Simulation summary

[HSE06 ΔSCF] a-SiO2-coated a-InGaZnO4, In atom (bonded to 4 O at 1.96 to 2.17 Å; 6.0 Å from the defect's centre; 0.3 Å into the amorphous SiO2 from the interface) at an O vacancy with added N (charge +3; spin moment 2 μB; 0.2 Å into the amorphous InGaZnO4 from the interface) in a stack (remark: atoms' shifts narrowly missed their lab check; one small model of the interface; the mean of any spin-split line; includes a wider rearrangement of the stack; atoms move off their sites; includes this model's interface dipole): In 3d core-level shift with respect to the mean binding energy in the interior of a-InGaZnO4 without the defect = 1.58 eV
[HSE06 ΔSCF on r²SCAN geometries] amorphous indium-zinc oxide (1:2 In:Zn), In atom (neighbours O at 2.07, 2.14, 2.16, 2.17 and 2.22 Å; nearest metal Zn at 2.86 Å; 2.66 Å from the defect) at interstitial H (charge +1; as a hydroxyl; nearest metals Zn at 2.4 Å, Zn at 2.6 Å, Zn at 2.6 Å, In at 2.7 Å and In at 2.8 Å) (remark: not checked against measurements; a learned potential made the glass; without the cell's charged background, about 0.2 eV higher per unit of positive charge): XPS chemical shift ΔEb of the In 3d level relative to its mean in the defect-free film = 0.48 eV
[r²SCAN ΔSCF] In-Ga-Zn oxide (amorphous, 1:3:2 metal atomic ratio), In atom (neighbours O at 1.96, 2.08, 2.10 and 2.14 Å; nearest metal Ga at 3.14 Å; 2.45 Å from the defect) at an O vacancy (charge +2; the missing O was bonded to 1 In, 1 Ga and 2 Zn; nearest metals In at 2.4 Å, Zn at 2.5 Å, Zn at 2.8 Å, Ga at 3.0 Å and Ga at 3.3 Å) (remark: not checked against measurements; a learned potential made the glass; without the cell's charged background, about 0.2 eV higher per unit of positive charge): XPS chemical shift ΔEb of the In 3d level relative to its mean in the defect-free film = 0.24 eV
[LAK ΔSCF on r²SCAN geometries] amorphous In-Ga-Zn oxide (In:Ga:Zn = 2:2:1), In atom (neighbours O at 2.10, 2.11, 2.15, 2.16, 2.29 and 2.41 Å; nearest metal In at 3.15 Å), defect-free, quenched sample 8 (remark: not checked against measurements; a learned potential made the glass): XPS chemical shift ΔEb of the In 3d level relative to its mean in the defect-free film = -0.21 eV
[r²SCAN ΔSCF] In-Ga-Zn oxide (amorphous, 5:1:6 metal atomic ratio), In atom (neighbours O at 2.01, 2.04, 2.22 and 2.51 Å; H at 1.89 Å; nearest metal In at 3.22 Å; 1.89 Å from the defect) at an O vacancy holding one H (charge +1; as H on metal; the missing O was bonded to 2 In and 2 Zn; nearest metals Zn at 2.0 Å, In at 2.2 Å, Zn at 2.2 Å, In at 2.3 Å and Ga at 3.7 Å) (remark: not checked against measurements; a learned potential made the glass; without the cell's charged background, about 0.2 eV higher per unit of positive charge): XPS chemical shift ΔEb of the In 3d level relative to its mean in the defect-free film = 0.20 eV
[r²SCAN ΔSCF] In-Ga-Zn oxide (amorphous, 2:3:1 metal atomic ratio), In atom (with a share of the trapped electrons; neighbours O at 2.13, 2.20, 2.21 and 2.32 Å; nearest metal Ga at 2.70 Å; 2.87 Å from the defect) at interstitial H (charge -1; as a hydroxyl; nearest metals Zn at 2.5 Å, Ga at 2.6 Å, In at 2.8 Å, In at 2.9 Å and In at 3.0 Å) (remark: not checked against measurements; a learned potential made the glass; metals trap two of the electrons, and in HSE06 such forms are almost never as stable as charge +1; includes a lasting rearrangement of the glass; without the cell's charged background, about 0.2 eV higher per unit of positive charge): XPS chemical shift ΔEb of the In 3d level relative to its mean in the defect-free film = -0.49 eV
[LAK ΔSCF on r²SCAN geometries] In-Ga-Zn oxide (amorphous, 1:1:4 metal atomic ratio), In atom (with a share of the trapped electrons; neighbours O at 2.12, 2.16, 2.29 and 2.36 Å; nearest metal Zn at 2.80 Å; 4.91 Å from the defect) at an O vacancy holding one H (charge -1; as H on metal; the missing O was bonded to 4 Zn; nearest metals Zn at 1.9 Å, Zn at 2.1 Å, Zn at 2.1 Å, Zn at 2.8 Å and Zn at 3.0 Å) (remark: not checked against measurements; a learned potential made the glass; it may ionize in a larger cell; metals trap two of the electrons, and in HSE06 such forms are almost never as stable as charge +1; without the cell's charged background, about 0.2 eV higher per unit of positive charge): XPS chemical shift ΔEb of the In 3d level relative to its mean in the defect-free film = -0.68 eV
[HSE06 ΔSCF on r²SCAN geometries] amorphous indium-zinc oxide (1:1 In:Zn), In atom (with a share of the trapped electrons; neighbours O at 2.10, 2.20, 2.27 and 2.43 Å; nearest metal Zn at 2.65 Å; 2.84 Å from the defect) at interstitial H (charge -1; as a hydroxyl; nearest metals Zn at 2.3 Å, In at 2.5 Å, In at 2.6 Å, In at 2.8 Å and In at 2.8 Å) (remark: not checked against measurements; a learned potential made the glass; metals trap two of the electrons, and in HSE06 such forms are almost never as stable as charge +1; includes a lasting rearrangement of the glass; without the cell's charged background, about 0.2 eV higher per unit of positive charge): XPS chemical shift ΔEb of the In 3d level relative to its mean in the defect-free film = -0.33 eV
[HSE06 ΔSCF on r²SCAN geometries] In-Ga-Zn oxide (amorphous, 1:1:2 metal atomic ratio), In atom (with a share of the trapped electrons; neighbours O at 2.20, 2.21, 2.31, 2.34 and 2.39 Å; nearest metal Zn at 2.95 Å; 2.98 Å from the defect) at interstitial H (charge -1; as a hydroxyl; nearest metals Zn at 2.4 Å, Zn at 2.4 Å, Zn at 2.5 Å, Ga at 2.8 Å and In at 3.0 Å) (remark: not checked against measurements; a learned potential made the glass; it may ionize in a larger cell; metals trap two of the electrons, and in HSE06 such forms are almost never as stable as charge +1; without the cell's charged background, about 0.2 eV higher per unit of positive charge): XPS chemical shift ΔEb of the In 3d level relative to its mean in the defect-free film = -0.38 eV
[HSE06 ΔSCF on r²SCAN geometries] In-Ga-Zn oxide (amorphous, 3:1:2 metal atomic ratio), In atom (neighbours O at 2.05, 2.06, 2.14, 2.14 and 2.20 Å; nearest metal In at 3.23 Å; 2.59 Å from the defect) at an O vacancy (charge +2; the missing O was bonded to 3 In; nearest metals In at 2.1 Å, In at 2.2 Å, In at 2.6 Å, In at 2.7 Å and Zn at 3.6 Å) (remark: not checked against measurements; a learned potential made the glass; without the cell's charged background, about 0.2 eV higher per unit of positive charge): XPS chemical shift ΔEb of the In 3d level relative to its mean in the defect-free film = 0.51 eV
[r²SCAN ΔSCF on HSE06 geometries] In0.5Ga0.5As grown pseudomorphically on InP(001), In atom (bonded to 4 P at 2.55 to 2.56 Å; 6.7 Å into the InP from the interface) in a stack (remark: atoms' shifts narrowly missed their lab check; one small model of the interface; the alloy is an ordered stand-in; includes this model's interface dipole): In 3d core-level shift with respect to the mean binding energy in the In0.5Ga0.5As interior = 0.15 eV
[HSE06 ΔSCF on r²SCAN geometries] amorphous indium-gallium oxide (2:1 In:Ga), In atom (neighbours O at 2.15, 2.21, 2.24, 2.34, 2.35 and 2.57 Å; H at 1.81 Å; nearest metal In at 2.89 Å; 1.81 Å from the defect) at interstitial H (charge -1; as H on metal; nearest metals In at 1.8 Å, In at 2.2 Å, In at 2.5 Å, In at 3.0 Å and In at 3.2 Å) (remark: not checked against measurements; a learned potential made the glass; usually not the lowest form at this charge; includes a lasting rearrangement of the glass; without the cell's charged background, about 0.2 eV higher per unit of positive charge): XPS chemical shift ΔEb of the In 3d level relative to its mean in the defect-free film = 0.13 eV
[r²SCAN ΔSCF] InGaZnO4 with an amorphous structure, In atom (with a share of the trapped electrons; neighbours O at 2.09, 2.20 and 2.22 Å; nearest metal Zn at 2.91 Å; 3.87 Å from the defect) at interstitial H (charge -1; as a hydroxyl; nearest metals Zn at 2.3 Å, Ga at 2.5 Å, Zn at 2.8 Å, Ga at 2.9 Å and Ga at 3.2 Å) (remark: not checked against measurements; a learned potential made the glass; it may ionize in a larger cell; metals trap two of the electrons, and in HSE06 such forms are almost never as stable as charge +1; includes a lasting rearrangement of the glass; without the cell's charged background, about 0.2 eV higher per unit of positive charge): XPS chemical shift ΔEb of the In 3d level relative to its mean in the defect-free film = -0.74 eV
[LAK ΔSCF on r²SCAN geometries] In-Ga-Zn oxide (amorphous, 3:1:1 metal atomic ratio), In atom (with a share of the trapped electrons; neighbours O at 2.17, 2.19, 2.22 and 2.28 Å; nearest metal In at 2.80 Å; 1.95 Å from the defect) at an O vacancy (charge 0; the missing O was bonded to 3 In; nearest metals In at 1.7 Å, In at 2.0 Å, In at 2.6 Å, Zn at 3.3 Å and In at 3.6 Å) (remark: not checked against measurements; a learned potential made the glass): XPS chemical shift ΔEb of the In 3d level relative to its mean in the defect-free film = -0.34 eV
[HSE06 ΔSCF on r²SCAN geometries] In2O3 with an amorphous structure, In atom (neighbours O at 2.13, 2.15, 2.18, 2.18 and 2.36 Å; H at 1.94 Å; nearest metal In at 3.28 Å; 1.94 Å from the defect) at an O vacancy holding one H (charge +1; as H on metal; the missing O was bonded to 4 In; nearest metals In at 2.0 Å, In at 2.1 Å, In at 2.4 Å, In at 2.4 Å and In at 3.7 Å) (remark: not checked against measurements; a learned potential made the glass; without the cell's charged background, about 0.2 eV higher per unit of positive charge): XPS chemical shift ΔEb of the In 3d level relative to its mean in the defect-free film = 0.15 eV
[HSE06 ΔSCF on r²SCAN geometries] amorphous indium-zinc oxide (2:1 In:Zn), In atom (with a share of the trapped electrons; neighbours O at 2.21, 2.21, 2.26, 2.30 and 2.37 Å; nearest metal In at 3.22 Å; 1.79 Å from the defect) at an O vacancy (charge 0; the missing O was bonded to 3 In; nearest metals In at 1.7 Å, In at 1.8 Å, In at 2.8 Å, In at 3.3 Å and In at 3.7 Å) (remark: not checked against measurements; a learned potential made the glass): XPS chemical shift ΔEb of the In 3d level relative to its mean in the defect-free film = 0.02 eV
[HSE06 ΔSCF on r²SCAN geometries] amorphous In-Ga-Zn oxide (In:Ga:Zn = 10:1:1), In atom (with a share of the trapped electrons; neighbours O at 2.15, 2.17, 2.24 and 2.28 Å; nearest metal In at 3.05 Å; 2.03 Å from the defect) at an O vacancy (charge 0; the missing O was bonded to 4 In; nearest metals In at 2.0 Å, In at 2.0 Å, In at 2.5 Å, In at 3.0 Å and Zn at 3.4 Å) (remark: not checked against measurements; a learned potential made the glass; it may ionize in a larger cell): XPS chemical shift ΔEb of the In 3d level relative to its mean in the defect-free film = -0.64 eV
[r²SCAN ΔSCF] amorphous indium-gallium oxide (3:1 In:Ga), In atom (with a share of the trapped electrons; neighbours O at 2.12, 2.14, 2.16 and 2.27 Å; nearest metal In at 2.86 Å; 4.28 Å from the defect) at interstitial H (charge -1; as a hydroxyl; nearest metals Ga at 2.4 Å, Ga at 2.5 Å, In at 2.7 Å, Ga at 2.8 Å and In at 3.0 Å) (remark: not checked against measurements; a learned potential made the glass; it may ionize in a larger cell; metals trap two of the electrons, and in HSE06 such forms are almost never as stable as charge +1; includes a lasting rearrangement of the glass; without the cell's charged background, about 0.2 eV higher per unit of positive charge): XPS chemical shift ΔEb of the In 3d level relative to its mean in the defect-free film = -0.17 eV
[HSE06 ΔSCF] amorphous Al2O3 on amorphous In3GaZn2O8, In atom (bonded to 5 O at 2.01 to 2.30 Å; 6.2 Å into the amorphous In3GaZn2O8 from the interface) in a stack (remark: atoms' shifts narrowly missed their lab check; one small model of the interface): In 3d CLS vs. mean BE inside a-In3GaZn2O8 = 0.21 eV
[HSE06 ΔSCF on r²SCAN geometries] amorphous indium-zinc oxide (5:1 In:Zn), In atom (neighbours O at 2.01, 2.04, 2.09 and 2.10 Å; nearest metal In at 3.16 Å; 2.5 Å from the defect) at interstitial H (charge +1; as a hydroxyl; nearest metals In at 2.5 Å, In at 2.7 Å, In at 2.8 Å, In at 2.8 Å and In at 2.9 Å) (remark: not checked against measurements; a learned potential made the glass; without the cell's charged background, about 0.2 eV higher per unit of positive charge): XPS chemical shift ΔEb of the In 3d level relative to its mean in the defect-free film = 0.24 eV
[LAK ΔSCF on r²SCAN geometries] amorphous In-Ga oxide (In:Ga = 1:1), In atom (with a share of the trapped electrons; neighbours O at 2.11, 2.17, 2.17, 2.37 and 2.41 Å; nearest metal In at 2.70 Å; 3.04 Å from the defect) at interstitial H (charge -1; as a hydroxyl; nearest metals In at 2.6 Å, In at 2.7 Å, Ga at 2.8 Å, In at 2.8 Å and In at 3.0 Å) (remark: not checked against measurements; a learned potential made the glass; the structure isn't a minimum in HSE06; metals trap two of the electrons, and in HSE06 such forms are almost never as stable as charge +1; includes a lasting rearrangement of the glass; without the cell's charged background, about 0.2 eV higher per unit of positive charge): XPS chemical shift ΔEb of the In 3d level relative to its mean in the defect-free film = -0.69 eV
[r²SCAN ΔSCF] amorphous In-Ga-Zn oxide (In:Ga:Zn = 2:1:1), metal with a share of the trapped electrons at an O vacancy (charge 0) (remark: not checked against measurements; a learned potential made the glass; some sites may ionize in a larger cell; some sites include a lasting rearrangement of the glass): mean In 3d core-level binding-energy shift over 29 In sites (relative to the In mean in the defect-free film) = -0.26 eV, In 3d XPS binding-energy shift from the element's average in the defect-free film (lowest of 29 sites occupied by In) = -0.88 eV, In 3d core-level binding energy shift relative to the In average in the defect-free film (maximum over 29 sites where the atom is In) = 0.15 eV, intersite spread in the chemical shift of the In 3d photoelectron binding energy (1σ, restricted to the 29 sites where that atom is In) = 0.26 eV, mean In 3d core-level binding-energy shift over the 5 sites bonded to 3 O (relative to the In mean in the defect-free film) = -0.26 eV, mean In 3d core-level binding-energy shift over the 16 sites bonded to 4 O (relative to the In mean in the defect-free film) = -0.19 eV
[LAK ΔSCF on r²SCAN geometries] In-Ga-Zn oxide (amorphous, 4:2:3 metal atomic ratio), In atom (with a share of the trapped electrons; neighbours O at 2.11, 2.11 and 2.23 Å; nearest metal In at 2.80 Å; 2.76 Å from the defect) at interstitial H (charge -1; as a hydroxyl; nearest metals In at 2.6 Å, In at 2.7 Å, In at 2.8 Å, In at 2.8 Å and Zn at 3.1 Å) (remark: not checked against measurements; a learned potential made the glass; it may ionize in a larger cell; metals trap two of the electrons, and in HSE06 such forms are almost never as stable as charge +1; includes a lasting rearrangement of the glass; without the cell's charged background, about 0.2 eV higher per unit of positive charge): XPS chemical shift ΔEb of the In 3d level relative to its mean in the defect-free film = -0.43 eV
[r²SCAN ΔSCF] amorphous In-Ga-Zn oxide (In:Ga:Zn = 4:1:1), In atom (neighbours O at 2.07, 2.13, 2.15, 2.16, 2.24 and 2.37 Å; nearest metal Zn at 2.94 Å; 2.81 Å from the defect) at interstitial H (charge +1; as a hydroxyl; nearest metals In at 2.5 Å, In at 2.6 Å, In at 2.8 Å, Ga at 3.1 Å and In at 3.1 Å) (remark: not checked against measurements; a learned potential made the glass; without the cell's charged background, about 0.2 eV higher per unit of positive charge): XPS chemical shift ΔEb of the In 3d level relative to its mean in the defect-free film = 0.13 eV